DFT results

Calculations on Pt<sub>2</sub>NbSe<sub>3</sub>Te<sub>3</sub> [Cm] (external pressure of 4 GPa) with rVV10 (remark: doubtful: the average over energy may be far from the value at the Fermi level itself, and can even change the other way) yield a DOS within ~0.2 eV of E<sub>F</sub> of 0.529 states/eV per atom.
With r2SCAN, we obtain for BaMoH6 [R-3m] (remark: doubtful: it relaxed to a cell whose proportions differ from the given one's by over 8%) a DOS within ~0.2 eV of E<sub>F</sub> of 0.170 states/eV per atom, a DOS spin polarization near E<sub>F</sub> of 8.54 % and a maximum atom-resolved spin moment of 2.207 μB.
Calculations on LuLiS<sub>2</sub> [R-3m] with HSE06 yield a calculated lowest direct band-gap energy E<sub>dir</sub> of 4.235 eV and a directional harmonic mean hole mass ⟨1/m<sub>h</sub>*⟩⁻¹ of 0.823 m_0.
Calculations on Ta<sub>2</sub>Sn<sub>2</sub>SSe<sub>7</sub> [P3m1] with r2SCAN+D3(BJ) yield a volumetric mass density of 6.875 g/cm^3, a mean distance to the closest neighbouring atom of 2.627 Å, a cell parameter a of 3.648 Å, a lattice constant c of 24.82 Å and a mean bond length between the Sn site and its 6 nearest neighbours of 2.665 Å.